Calculated properties

- InGaZnO₄ in a low-density amorphous state at 5.53 g/cm³, O atom (bonded to 1 Ga and 2 Zn at 1.84 to 1.96 Å), melt-quench model no. 7, without defects: LAK on r2SCAN geometries (remark: such values missed their lab check; a learned potential made the glass) quadrupole coupling C_Q of ¹⁷O 4.40 MHz